Relaxed structures from a DFT study of Si on Se's site in free-standing monolayer GaSe

They can include metastable forms and reference structures, such as a clean host or a free molecule. Learned potentials proposed many of the starting structures, and made any amorphous part.

A slab (Ga72Se71Si), relaxed in r2SCAN+rVV10:
144
Lattice="22.5035 0 0 -11.2517 19.4886 0 0 0 21" pbc="T T F"
Se 3.887 2.136 7.845
Se -9.283 18.302 7.844
Se 0.143 2.083 7.942
Se 7.576 2.163 8.04
Se 5.643 5.428 8.05
Se 1.864 5.503 7.989
Se -7.463 15.095 8.042
Se -5.565 18.371 8.011
Se 9.295 18.372 7.994
Se 11.317 2.164 8.122
Se 9.411 5.414 8.087
Se 11.273 8.649 8.109
Se 3.756 8.686 8.089
Se 7.512 8.667 8.08
Se -5.592 11.854 8.123
Se -1.863 11.871 8.146
Se 1.874 11.903 8.12
Se 5.624 11.911 8.093
Se 9.377 11.899 8.081
Se 13.144 11.88 8.087
Se -3.715 15.122 8.083
Se 0.021 15.146 8.118
Se 7.482 15.141 8.089
Se 11.248 15.137 8.051
Se 3.756 15.162 8.121
Se -1.827 18.393 8.083
Se 1.915 18.415 8.146
Se 15.101 2.177 8.228
Se 13.174 5.405 8.164
Se -3.711 8.57 8.228
Se -0.011 8.63 8.179
Se 15.033 8.626 8.164
Se 5.648 18.431 8.18
Se 16.935 5.38 8.264
Se 18.929 2.209 8.449
Se -1.824 5.239 8.45
Ga 2.063 3.267 9.017
Ga 11.332 19.318 9.019
Ga 5.656 3.225 9.149
Ga -7.489 19.481 9.064
Ga 9.414 3.247 9.244
Ga 3.748 6.498 9.203
Ga 7.515 6.495 9.225
Ga 5.636 9.747 9.249
Ga 9.385 9.74 9.249
Ga -7.481 12.96 9.245
Ga 7.503 12.983 9.249
Ga 11.26 12.981 9.226
Ga -9.342 16.227 9.151
Ga -5.606 16.219 9.198
Ga 9.373 16.241 9.205
Ga -3.722 19.483 9.198
Ga 13.168 3.243 9.323
Ga 11.267 6.492 9.278
Ga -5.601 9.712 9.323
Ga -1.862 9.728 9.347
Ga 1.885 9.739 9.282
Ga 13.139 9.734 9.278
Ga -3.737 12.976 9.279
Ga 0.008 12.984 9.287
Ga 3.757 12.989 9.269
Ga -1.861 16.232 9.255
Ga 1.886 16.238 9.287
Ga 5.636 16.235 9.283
Ga 0.021 19.485 9.278
Ga 3.772 19.485 9.347
Ga 0.057 6.476 9.359
Ga 15.028 6.481 9.357
Ga 7.547 19.451 9.361
Ga -1.47 3.013 9.545
Ga 16.944 3.246 9.464
Ga -3.716 6.44 9.464
Ga 1.876 3.35 11.432
Ga 11.166 19.435 11.434
Ga 3.697 0.031 11.506
Ga 7.48 0.007 11.627
Si -0.278 2.324 11.649
Ga 5.57 3.232 11.585
Ga 3.743 6.506 11.641
Ga 9.363 16.24 11.642
Ga -9.391 16.299 11.587
Ga -5.643 16.256 11.627
Ga 11.231 -0.002 11.71
Ga 9.345 3.248 11.674
Ga 7.495 6.493 11.655
Ga 11.232 6.5 11.709
Ga 5.632 9.747 11.679
Ga 9.373 9.746 11.681
Ga 1.886 9.756 11.714
Ga 13.114 9.759 11.709
Ga -7.517 13.019 11.674
Ga -3.76 13.011 11.71
Ga -0.002 13 11.719
Ga 3.754 12.991 11.701
Ga 7.501 12.985 11.68
Ga 11.252 13 11.656
Ga -1.888 16.247 11.686
Ga 1.868 16.238 11.719
Ga 5.621 16.226 11.715
Ga 13.081 3.248 11.752
Ga 0.041 6.511 11.798
Ga 14.969 6.515 11.79
Ga -5.648 9.784 11.752
Ga -1.877 9.762 11.776
Ga 7.509 19.448 11.799
Ga 3.735 19.481 11.776
Ga 16.785 3.29 11.885
Ga 18.669 6.556 11.884
Se 3.65 2.173 12.688
Se -5.694 18.446 12.727
Se -9.432 18.49 12.692
Se 7.441 2.168 12.785
Ga 20.517 3.313 12.762
Se 1.924 5.374 12.836
Se 5.611 5.389 12.771
Se 9.348 5.41 12.842
Se 3.766 8.654 12.84
Se 7.5 8.652 12.833
Se 9.384 11.916 12.833
Se 13.116 11.936 12.843
Se 7.514 15.147 12.841
Se -7.533 15.208 12.785
Se -3.78 15.192 12.836
Se 11.265 15.183 12.772
Se -1.92 18.415 12.836
Se 9.435 18.382 12.835
Se 11.192 2.162 12.874
Se 13.082 5.419 12.91
Se 0.023 8.696 12.924
Se 11.237 8.67 12.86
Se 14.975 8.698 12.91
Se -1.883 11.944 12.895
Se 1.881 11.919 12.873
Se 5.632 11.905 12.851
Se -5.653 11.963 12.875
Se 3.745 15.148 12.873
Se -0.018 15.168 12.867
Se 1.841 18.395 12.896
Se 5.608 18.369 12.925
Se 14.91 2.152 12.965
Se 16.811 5.452 13.043
Se -3.785 8.748 12.966
Se 18.523 2.081 13.156
Se -1.916 5.656 13.155

A slab (Ga72Se71Si, net moment 2 μB), relaxed in r2SCAN+rVV10:
144
Lattice="22.5035 0 0 -11.2517 19.4886 0 0 0 21" pbc="T T F"
Se 7.494 2.163 8.127
Se 11.246 2.164 8.123
Se 14.997 2.166 8.12
Se 18.75 2.169 8.129
Se -1.88 5.428 8.106
Se 5.614 5.406 8.14
Se 9.366 5.408 8.123
Se 13.12 5.411 8.113
Se 16.874 5.414 8.113
Se -3.751 8.671 8.103
Se 0.001 8.665 8.128
Se 3.745 8.656 8.127
Se 7.492 8.655 8.122
Se 11.243 8.656 8.109
Se 14.998 8.66 8.101
Se -5.621 11.91 8.097
Se -1.869 11.913 8.113
Se 1.879 11.911 8.123
Se 5.622 11.905 8.122
Se 9.37 11.904 8.111
Se 13.124 11.905 8.1
Se -7.492 15.15 8.101
Se -3.743 15.159 8.113
Se 0.007 15.161 8.119
Se 3.755 15.16 8.124
Se 7.499 15.153 8.119
Se 11.25 15.153 8.112
Se -9.364 18.392 8.099
Se -5.621 18.404 8.124
Se -1.872 18.408 8.122
Se 1.881 18.408 8.124
Se 5.634 18.411 8.131
Se 9.377 18.4 8.124
Se -0.042 2.14 8.18
Se 3.743 2.151 8.161
Se 1.859 5.413 8.162
Ga 11.256 -0.001 9.283
Ga 15.007 0.003 9.285
Ga 18.765 0.006 9.291
Ga 1.84 3.226 9.266
Ga 5.627 3.241 9.299
Ga 9.372 3.245 9.285
Ga 13.124 3.248 9.278
Ga 16.873 3.249 9.279
Ga 20.589 3.284 9.33
Ga -3.757 6.507 9.267
Ga -0.031 6.507 9.297
Ga 3.746 6.5 9.298
Ga 7.498 6.494 9.287
Ga 11.247 6.494 9.274
Ga 14.998 6.497 9.266
Ga 1.874 9.749 9.288
Ga 5.621 9.742 9.284
Ga 9.372 9.741 9.273
Ga 13.123 9.742 9.261
Ga 16.873 9.748 9.259
Ga -1.881 9.75 9.276
Ga -3.75 12.991 9.266
Ga 0.002 12.996 9.278
Ga 3.752 12.996 9.283
Ga 7.5 12.989 9.276
Ga 11.25 12.986 9.265
Ga 15.004 12.985 9.257
Ga -9.368 16.229 9.263
Ga -5.623 16.232 9.272
Ga -1.871 16.24 9.277
Ga 1.881 16.243 9.283
Ga 5.631 16.243 9.284
Ga 9.375 16.236 9.277
Ga 11.265 19.429 9.324
Ga -7.507 19.454 9.294
Ga -3.747 19.484 9.286
Ga 11.261 -0.001 11.715
Ga 15.013 0.006 11.717
Ga 18.784 0.015 11.722
Ga 5.639 3.245 11.731
Ga 9.377 3.246 11.717
Ga 1.895 3.26 11.722
Ga 13.126 3.251 11.709
Ga 16.874 3.256 11.71
Ga -3.772 6.533 11.698
Ga -0.024 6.512 11.729
Ga 3.754 6.51 11.729
Ga 7.501 6.496 11.719
Ga 11.248 6.495 11.705
Ga 14.994 6.501 11.698
Ga 5.625 9.747 11.716
Ga 9.374 9.741 11.704
Ga 13.122 9.742 11.693
Ga -1.882 9.754 11.708
Ga 1.876 9.755 11.719
Ga 16.868 9.755 11.689
Ga -3.75 12.992 11.698
Ga 0.003 12.998 11.71
Ga 3.754 13 11.715
Ga 7.503 12.99 11.708
Ga 11.251 12.983 11.696
Ga 15.007 12.977 11.687
Ga -9.353 16.203 11.694
Ga -5.62 16.229 11.704
Ga -1.868 16.24 11.709
Ga 1.884 16.245 11.715
Ga 5.637 16.247 11.715
Ga 9.383 16.236 11.708
Ga -7.499 19.457 11.726
Ga -3.741 19.483 11.718
Ga -1.87 3.333 11.774
Ga -11.17 19.455 11.767
Si -0.062 2.128 12.753
Se 3.748 2.15 12.876
Se 7.508 2.158 12.889
Se 11.253 2.165 12.874
Se 14.997 2.172 12.874
Se 18.739 2.182 12.881
Se 1.864 5.42 12.876
Se 5.622 5.411 12.882
Se 9.376 5.413 12.874
Se 13.123 5.418 12.864
Se 16.869 5.428 12.859
Se -1.921 5.498 12.903
Se -3.77 8.691 12.862
Se -0.003 8.682 12.876
Se 3.749 8.672 12.887
Se 7.5 8.661 12.873
Se 11.25 8.661 12.861
Se 14.998 8.667 12.853
Se -5.626 11.909 12.855
Se -1.876 11.918 12.865
Se 1.878 11.92 12.875
Se 5.628 11.911 12.873
Se 9.378 11.904 12.863
Se 13.129 11.904 12.852
Se -7.484 15.125 12.859
Se 11.26 15.144 12.855
Se -3.743 15.154 12.863
Se 0.006 15.161 12.871
Se 3.759 15.164 12.875
Se 7.507 15.151 12.871
Se -9.326 18.322 12.901
Se -5.609 18.392 12.874
Se -1.865 18.403 12.874
Se 1.885 18.409 12.875
Se 5.642 18.415 12.871
Se 9.388 18.389 12.88

A slab (Ga72Se71Si, charge +1, net moment 1 μB), relaxed in r2SCAN+rVV10:
144
Lattice="22.5035 0 0 -11.2517 19.4886 0 0 0 21" pbc="T T F"
Se 3.825 2.147 8.02
Se 1.895 5.498 8.024
Se 9.312 18.346 8.024
Se -9.323 18.35 8.021
Se 7.539 2.164 8.113
Se 11.264 2.163 8.134
Se 14.997 2.161 8.14
Se 5.634 5.418 8.146
Se 9.388 5.414 8.123
Se 13.134 5.411 8.139
Se -3.75 8.667 8.14
Se 3.766 8.696 8.12
Se 7.508 8.665 8.121
Se 11.258 8.657 8.13
Se 15.007 8.657 8.139
Se -5.618 11.899 8.134
Se -1.873 11.907 8.139
Se 1.873 11.916 8.133
Se 5.624 11.91 8.124
Se 9.377 11.901 8.121
Se 13.132 11.899 8.123
Se -7.481 15.125 8.113
Se 7.478 15.126 8.12
Se 11.251 15.148 8.146
Se -3.745 15.154 8.127
Se 0 15.157 8.134
Se 3.744 15.156 8.133
Se -5.63 18.408 8.147
Se -1.87 18.402 8.126
Se 1.878 18.404 8.139
Se 18.725 2.132 8.171
Se 16.886 5.408 8.173
Se -1.861 5.454 8.171
Se 0.001 8.661 8.168
Se 5.627 18.404 8.168
Se 0.071 2.124 9.085
Ga 3.73 0.012 9.269
Ga 7.516 0.002 9.287
Ga 14.989 -0.002 9.312
Ga 5.672 3.228 9.27
Ga 16.83 3.245 9.328
Ga 9.397 3.255 9.292
Ga 13.121 3.251 9.305
Ga 20.43 3.362 9.33
Ga 2.305 3.5 9.331
Ga -3.773 6.538 9.328
Ga 0.061 6.505 9.325
Ga 3.764 6.548 9.276
Ga 7.524 6.506 9.287
Ga 11.254 6.498 9.295
Ga 14.989 6.503 9.31
Ga 9.383 9.74 9.289
Ga 13.126 9.741 9.295
Ga 16.872 9.748 9.305
Ga -1.881 9.756 9.313
Ga 1.891 9.763 9.301
Ga 5.646 9.757 9.291
Ga -3.75 12.994 9.297
Ga 0.001 12.997 9.3
Ga 3.752 12.991 9.295
Ga 7.5 12.968 9.291
Ga 11.254 12.967 9.287
Ga 15.006 12.971 9.292
Ga -9.336 16.209 9.27
Ga -5.621 16.226 9.287
Ga -1.874 16.239 9.294
Ga 1.871 16.237 9.3
Ga 5.617 16.216 9.301
Ga 9.338 16.202 9.276
Ga 11.248 18.99 9.331
Ga 7.523 19.431 9.325
Ga -0.001 19.486 9.297
Si 0.025 2.151 11.497
Ga 3.713 0.021 11.716
Ga 7.506 0.007 11.716
Ga 11.244 -0.002 11.73
Ga 14.983 -0.001 11.742
Ga 5.637 3.233 11.714
Ga 9.382 3.255 11.723
Ga 13.111 3.251 11.737
Ga 2.067 3.411 11.749
Ga 3.756 6.536 11.722
Ga 7.519 6.506 11.716
Ga 11.248 6.499 11.728
Ga 14.98 6.508 11.741
Ga 9.38 9.742 11.723
Ga 13.122 9.745 11.728
Ga -1.885 9.761 11.742
Ga 1.891 9.762 11.732
Ga 5.643 9.755 11.722
Ga 16.866 9.756 11.738
Ga -3.753 13 11.73
Ga -0.001 12.999 11.731
Ga 3.752 12.991 11.729
Ga 7.5 12.971 11.722
Ga 11.252 12.972 11.716
Ga 14.999 12.984 11.723
Ga -9.358 16.238 11.714
Ga -5.63 16.232 11.716
Ga -1.879 16.242 11.726
Ga 1.869 16.237 11.731
Ga 5.618 16.218 11.732
Ga 9.344 16.215 11.722
Ga 11.206 19.24 11.749
Ga 16.82 3.251 11.764
Ga 0.036 6.498 11.765
Ga 18.721 6.544 11.764
Ga 7.517 19.456 11.765
Ga 20.448 3.352 11.85
Se 5.627 5.414 12.846
Se 11.251 15.156 12.845
Se -5.647 18.418 12.843
Se 3.782 2.16 12.937
Se 7.511 2.168 12.883
Se 11.243 2.163 12.893
Se 14.971 2.159 12.921
Se 9.377 5.415 12.889
Se 13.118 5.414 12.9
Se 16.866 5.42 12.905
Se -3.761 8.691 12.922
Se 0.004 8.674 12.884
Se 3.769 8.687 12.89
Se 7.506 8.662 12.887
Se 11.252 8.661 12.889
Se 14.997 8.668 12.9
Se -5.629 11.917 12.893
Se -1.877 11.921 12.897
Se 1.874 11.918 12.894
Se 5.626 11.909 12.891
Se 9.378 11.904 12.887
Se 13.126 11.908 12.889
Se -7.499 15.148 12.883
Se 7.488 15.129 12.89
Se -3.756 15.166 12.888
Se -0.007 15.161 12.892
Se 3.742 15.154 12.895
Se -9.356 18.38 12.936
Se -1.885 18.406 12.888
Se 1.864 18.401 12.897
Se 5.617 18.395 12.884
Se 18.695 2.14 12.951
Se -1.883 5.475 12.951
Se 1.913 5.485 12.98
Se 9.333 18.337 12.98

A slab (Ga72Se71Si, charge +1, net moment 1 μB), relaxed in r2SCAN+rVV10:
144
Lattice="22.5035 0 0 -11.2517 19.4886 0 0 0 21" pbc="T T F"
Se 0.149 2.134 7.787
Se 3.911 2.136 7.802
Se -9.288 18.319 7.95
Se 7.583 2.162 8.033
Se 5.653 5.435 8.031
Se 1.873 5.515 7.966
Se -7.465 15.102 8.04
Se -5.548 18.361 7.988
Se 11.316 2.164 8.118
Se 9.411 5.417 8.082
Se -0.009 8.648 8.149
Se 3.761 8.698 8.074
Se 7.513 8.674 8.081
Se 11.268 8.656 8.112
Se -5.6 11.863 8.122
Se -1.864 11.879 8.135
Se 1.879 11.912 8.116
Se 5.63 11.921 8.105
Se 9.374 11.905 8.097
Se 13.138 11.886 8.099
Se -3.715 15.123 8.084
Se 0.025 15.148 8.117
Se 11.241 15.135 8.064
Se 3.764 15.169 8.133
Se 7.489 15.156 8.11
Se -1.819 18.392 8.08
Se 1.917 18.415 8.149
Se 9.302 18.393 8.128
Se 15.092 2.178 8.233
Se 13.164 5.409 8.156
Se 16.914 5.388 8.249
Se -3.723 8.586 8.208
Se 15.023 8.634 8.157
Se 5.649 18.433 8.196
Se -1.844 5.298 8.341
Se 18.887 2.206 8.379
Ga 2.074 3.271 8.926
Ga -11.173 19.464 8.926
Ga 3.833 0.019 9.057
Ga 5.672 3.238 9.128
Ga 9.418 3.252 9.241
Ga 3.765 6.514 9.182
Ga 7.522 6.502 9.222
Ga 11.257 12.971 9.247
Ga -5.601 16.218 9.2
Ga 13.159 16.18 9.174
Ga -3.71 19.481 9.191
Ga 11.275 0 9.28
Ga -1.512 3.077 9.346
Ga 13.155 3.252 9.322
Ga 0.044 6.494 9.311
Ga 11.262 6.496 9.279
Ga -5.613 9.718 9.317
Ga -1.864 9.735 9.329
Ga 1.888 9.747 9.27
Ga 9.383 9.739 9.259
Ga 13.133 9.734 9.284
Ga 5.639 9.751 9.252
Ga -7.484 12.962 9.252
Ga -3.737 12.975 9.277
Ga 0.008 12.986 9.285
Ga 3.756 12.992 9.278
Ga 7.504 12.986 9.27
Ga -1.857 16.232 9.255
Ga 1.885 16.24 9.295
Ga 5.633 16.236 9.308
Ga 9.379 16.2 9.255
Ga 15.012 -0.001 9.357
Ga 18.743 0.009 9.402
Ga 15.008 6.492 9.351
Ga 18.767 6.457 9.431
Ga 16.927 3.263 9.454
Ga 1.915 3.32 11.35
Si -0.346 2.408 11.428
Ga 3.757 0.04 11.486
Ga 11.165 19.471 11.451
Ga 7.487 0.004 11.623
Ga 5.584 3.239 11.567
Ga 3.749 6.501 11.618
Ga 13.116 16.229 11.604
Ga -5.636 16.251 11.631
Ga 11.229 0.001 11.712
Ga 9.346 3.252 11.672
Ga 0.021 6.501 11.748
Ga 7.496 6.495 11.653
Ga 11.227 6.502 11.711
Ga 1.882 9.747 11.702
Ga 5.628 9.739 11.684
Ga 9.369 9.741 11.692
Ga 13.11 9.754 11.716
Ga 16.851 9.775 11.748
Ga -3.757 13.003 11.709
Ga -0.004 12.993 11.717
Ga 3.747 12.984 11.71
Ga 7.5 12.984 11.703
Ga 11.248 12.983 11.68
Ga 14.989 13.011 11.685
Ga -1.885 16.244 11.687
Ga 1.864 16.236 11.727
Ga 5.614 16.22 11.739
Ga 9.367 16.203 11.686
Ga 13.069 3.255 11.751
Ga 14.955 6.52 11.784
Ga -1.879 9.756 11.758
Ga 3.721 19.48 11.787
Ga 7.46 19.475 11.835
Ga 16.772 3.296 11.88
Ga 18.663 6.546 11.856
Se -9.433 18.501 12.597
Se 3.636 2.175 12.665
Ga 20.461 3.276 12.701
Se -5.688 18.442 12.74
Se 7.434 2.167 12.776
Se 1.896 5.325 12.765
Se 5.602 5.384 12.761
Se 9.342 5.409 12.845
Se 3.753 8.634 12.834
Se 7.492 8.646 12.841
Se -7.522 15.205 12.81
Se -3.779 15.186 12.836
Se 11.269 15.172 12.82
Se -1.921 18.414 12.837
Se 9.442 18.422 12.809
Se 11.187 2.163 12.878
Se 13.077 5.421 12.914
Se -3.779 8.729 12.949
Se 0.018 8.666 12.899
Se 11.234 8.668 12.87
Se 14.974 8.695 12.914
Se -1.883 11.93 12.892
Se 1.874 11.903 12.874
Se 5.626 11.898 12.861
Se 9.379 11.909 12.855
Se 13.119 11.931 12.857
Se -5.648 11.953 12.877
Se 3.738 15.141 12.888
Se -0.021 15.16 12.872
Se 7.51 15.151 12.883
Se 1.834 18.394 12.906
Se 14.905 2.158 12.963
Se 16.809 5.456 13.027
Se 5.593 18.365 12.952
Se -1.914 5.612 13.113
Se 18.494 2.081 13.213

A slab (Ga72Se71Si, charge +1, net moment 1 μB), relaxed in r2SCAN+rVV10:
144
Lattice="22.5035 0 0 -11.2517 19.4886 0 0 0 21" pbc="T T F"
Se 7.505 2.16 8.139
Se 11.249 2.162 8.135
Se 14.993 2.161 8.136
Se 9.376 5.409 8.133
Se 13.123 5.41 8.132
Se -3.748 8.662 8.136
Se -0.002 8.661 8.148
Se 3.744 8.661 8.139
Se 7.498 8.658 8.128
Se 11.25 8.655 8.123
Se 15.001 8.658 8.125
Se -5.62 11.901 8.121
Se -1.874 11.905 8.138
Se 1.872 11.904 8.14
Se 5.617 11.9 8.125
Se 9.372 11.898 8.115
Se 13.128 11.899 8.113
Se -7.489 15.138 8.114
Se 7.486 15.137 8.115
Se 11.25 15.139 8.108
Se -3.746 15.152 8.128
Se -0.001 15.155 8.132
Se 3.743 15.152 8.13
Se -9.351 18.367 8.08
Se -5.619 18.399 8.133
Se -1.876 18.404 8.138
Se 1.872 18.404 8.137
Se 5.616 18.399 8.134
Se 9.347 18.367 8.086
Se -0.012 2.118 8.174
Se 3.749 2.157 8.233
Se 18.745 2.16 8.213
Se -1.873 5.415 8.198
Se 1.865 5.411 8.226
Se 5.627 5.414 8.162
Se 16.873 5.414 8.153
Ga -1.871 3.239 9.308
Ga 1.844 3.225 9.304
Ga 9.384 3.25 9.299
Ga 13.117 3.25 9.298
Ga 5.666 3.255 9.317
Ga 16.836 3.257 9.312
Ga -0.013 6.534 9.343
Ga 3.775 6.522 9.319
Ga 7.52 6.506 9.3
Ga 11.251 6.498 9.292
Ga 14.984 6.505 9.296
Ga 18.727 6.519 9.312
Ga 5.631 9.746 9.294
Ga 9.379 9.741 9.285
Ga 13.122 9.741 9.283
Ga 16.87 9.746 9.29
Ga -1.881 9.751 9.307
Ga 1.875 9.751 9.309
Ga -3.754 12.988 9.292
Ga -0.002 12.994 9.299
Ga 3.75 12.989 9.294
Ga 7.498 12.976 9.281
Ga 11.251 12.974 9.274
Ga 15.003 12.975 9.278
Ga -5.623 16.223 9.287
Ga -1.874 16.235 9.295
Ga 1.872 16.235 9.296
Ga 5.621 16.224 9.288
Ga 9.367 16.204 9.268
Ga 13.133 16.206 9.266
Ga -7.504 19.427 9.299
Ga 7.5 19.439 9.295
Ga 11.251 19.363 9.253
Ga -3.745 19.482 9.302
Ga -0.001 19.486 9.3
Ga 3.742 19.484 9.3
Ga 5.695 3.265 11.748
Ga 9.392 3.252 11.733
Ga 13.112 3.252 11.731
Ga 16.813 3.265 11.742
Ga 7.53 6.514 11.732
Ga 11.252 6.502 11.725
Ga 14.976 6.512 11.728
Ga 3.8 6.56 11.749
Ga 18.704 6.555 11.742
Ga 9.382 9.746 11.717
Ga 13.12 9.745 11.716
Ga -1.884 9.761 11.74
Ga 1.879 9.761 11.743
Ga 5.641 9.761 11.727
Ga 16.861 9.76 11.723
Ga -3.756 12.994 11.724
Ga -0.002 13 11.73
Ga 3.754 12.996 11.726
Ga 7.501 12.98 11.713
Ga 11.251 12.975 11.705
Ga 15.001 12.978 11.71
Ga -5.625 16.226 11.719
Ga -1.875 16.237 11.727
Ga 1.873 16.238 11.728
Ga 5.624 16.228 11.72
Ga 9.365 16.197 11.701
Ga 13.138 16.195 11.7
Ga 11.258 19.338 11.702
Ga -7.506 19.445 11.728
Ga -3.744 19.484 11.734
Ga 0 19.486 11.732
Ga 3.743 19.486 11.733
Ga 7.506 19.457 11.726
Ga 1.964 3.335 11.822
Ga 20.535 3.344 11.814
Ga -0.01 6.542 11.765
Si -0.01 2.128 12.262
Se 3.793 2.155 12.86
Se 7.529 2.158 12.91
Se 11.252 2.162 12.897
Se 14.976 2.16 12.906
Se 18.708 2.16 12.866
Se 5.647 5.428 12.894
Se 9.385 5.415 12.895
Se 13.118 5.416 12.893
Se 16.856 5.428 12.892
Se -1.918 5.486 12.913
Se 1.908 5.482 12.901
Se -3.77 8.698 12.906
Se -0.002 8.691 12.92
Se 3.766 8.7 12.912
Se 7.509 8.672 12.891
Se 11.251 8.664 12.884
Se 14.993 8.671 12.887
Se -5.632 11.915 12.886
Se -1.879 11.922 12.893
Se 1.876 11.923 12.894
Se 5.63 11.916 12.888
Se 9.378 11.907 12.876
Se 13.124 11.907 12.875
Se -7.497 15.136 12.875
Se 7.496 15.139 12.877
Se 11.252 15.141 12.861
Se -3.752 15.157 12.886
Se -0.001 15.161 12.893
Se 3.751 15.159 12.888
Se -9.364 18.344 12.888
Se -5.626 18.396 12.888
Se -1.875 18.401 12.892
Se 1.874 18.402 12.892
Se 5.627 18.4 12.884
Se 9.366 18.35 12.881

A slab (Ga72Se71Si, charge +2), relaxed in HSE06:
144
Lattice="22.6561 0 0 -11.328 19.6207 0 0 0 21" pbc="T T F"
Se 0.17 2.322 7.642
Se 3.966 2.183 7.797
Se 1.909 5.606 7.958
Se -9.273 18.41 7.961
Se -5.572 18.496 8.026
Se 7.65 2.186 8.078
Se 5.71 5.495 8.062
Se 9.485 5.461 8.14
Se 7.571 8.745 8.139
Se 3.799 8.79 8.118
Se -7.526 15.208 8.101
Se -3.742 15.234 8.138
Se 11.3 15.217 8.129
Se -1.82 18.524 8.137
Se 11.401 2.184 8.185
Se 13.256 5.446 8.225
Se -0.009 8.726 8.185
Se 11.347 8.716 8.179
Se 15.126 8.692 8.222
Se -5.639 11.946 8.184
Se -1.877 11.971 8.193
Se 1.899 12.014 8.178
Se 5.678 12.027 8.177
Se 9.437 11.988 8.179
Se 13.225 11.962 8.171
Se 0.034 15.264 8.186
Se 3.81 15.292 8.227
Se 7.565 15.293 8.233
Se 1.945 18.547 8.228
Ga 0.126 0.063 8.271
Se 15.196 2.194 8.318
Se 17.027 5.426 8.316
Se -3.747 8.646 8.263
Se 5.727 18.569 8.332
Se 18.982 2.201 8.422
Se -1.852 5.327 8.411
Se 9.41 18.543 8.42
Ga 2.171 3.38 8.936
Ga 3.919 0.085 9.077
Ga 7.61 0.006 9.235
Ga 5.74 3.289 9.154
Ga 3.814 6.591 9.204
Ga 13.226 16.231 9.239
Ga -5.635 16.337 9.245
Ga 11.357 0.008 9.344
Ga -1.554 3.059 9.301
Ga 9.492 3.285 9.296
Ga 11.342 6.543 9.342
Ga 0.067 6.559 9.33
Ga 7.586 6.558 9.27
Ga 1.903 9.828 9.312
Ga 5.687 9.833 9.306
Ga 9.45 9.798 9.326
Ga 13.224 9.789 9.35
Ga 11.336 13.027 9.327
Ga 15.123 13.041 9.312
Ga -3.762 13.07 9.33
Ga 0.008 13.084 9.343
Ga 3.785 13.091 9.35
Ga -1.868 16.35 9.31
Ga 15.11 0.008 9.447
Ga 13.24 3.282 9.394
Ga 15.103 6.542 9.416
Ga -5.65 9.784 9.376
Ga -1.877 9.81 9.375
Ga 7.559 13.074 9.354
Ga 9.487 16.226 9.414
Ga 1.901 16.358 9.372
Ga 5.674 16.351 9.426
Ga 17.021 3.307 9.531
Ga 18.884 6.512 9.49
Ga 18.82 0.084 9.587
Si -0.366 2.376 11.371
Ga 1.888 3.343 11.367
Ga 3.78 0.079 11.526
Ga 5.618 3.278 11.62
Ga 7.527 0.016 11.692
Ga 3.778 6.549 11.666
Ga 7.549 6.541 11.727
Ga 13.172 16.282 11.691
Ga -5.681 16.368 11.698
Ga 11.29 0.008 11.802
Ga 9.408 3.282 11.752
Ga 13.154 3.285 11.85
Ga 11.303 6.545 11.8
Ga 0.038 6.564 11.79
Ga -1.891 9.827 11.83
Ga 1.893 9.817 11.771
Ga 5.664 9.8 11.764
Ga 9.432 9.792 11.784
Ga 13.201 9.807 11.808
Ga 16.97 9.837 11.834
Ga 7.539 13.046 11.813
Ga 11.323 13.042 11.79
Ga -3.786 13.097 11.787
Ga -0.009 13.086 11.8
Ga 3.765 13.069 11.807
Ga 15.092 13.087 11.771
Ga 1.863 16.35 11.829
Ga -1.907 16.361 11.767
Ga 15.052 6.567 11.875
Ga 18.789 6.594 11.939
Ga 9.423 16.239 11.867
Ga 5.635 16.324 11.88
Ga 3.715 19.618 11.902
Ga 18.779 0.008 12.042
Ga 22.422 0.064 11.967
Ga 16.888 3.325 11.991
Se -9.525 18.613 12.605
Se 3.63 2.209 12.689
Ga 20.614 3.29 12.714
Se 7.466 2.191 12.835
Se 1.908 5.351 12.782
Se 5.632 5.424 12.816
Se -5.762 18.583 12.787
Se 9.401 5.448 12.922
Se 3.771 8.684 12.892
Se 7.537 8.698 12.92
Se 13.216 12 12.946
Se -7.58 15.312 12.876
Se -3.821 15.299 12.906
Se -1.958 18.547 12.911
Se 11.255 2.183 12.962
Se 13.166 5.463 13.004
Se 0.016 8.72 12.959
Se 11.311 8.722 12.958
Se -3.794 8.783 13.026
Se 15.082 8.753 13
Se -5.684 12.033 12.954
Se -1.902 12.013 12.964
Se 1.877 11.979 12.951
Se 5.651 11.963 12.954
Se 9.439 11.973 12.952
Se 3.743 15.237 12.996
Se 7.535 15.218 13.02
Se 11.358 15.238 12.965
Se -0.038 15.266 12.954
Se 1.819 18.523 13.005
Se 15.01 2.182 13.063
Se 16.928 5.501 13.112
Se -1.9 5.618 13.142
Se 5.58 18.488 13.094
Se 9.378 18.461 13.063
Se 18.644 2.136 13.358
